With r2SCAN, we obtain for V2MoAu in P4/nmm a net magnetic moment μ of 0.00 μB/atom.
Calculations on RbEuPS4 in P21/m with r2SCAN+rVV10 yield a net magnetic moment μ of 1.00 μB/atom.
Calculations on Zr3Mn2In3 in P-62m with r2SCAN yield a net magnetic moment μ of 0.54 μB/atom.
Calculations on HfV4B2 in Cmmm with r2SCAN yield a net magnetic moment μ of 0.00 μB/atom.